Simulation summary

SnSiO4 (space group P2) | GGA-PBEsol | average bond length from Sn to its 4 closest atoms: 1.940 Å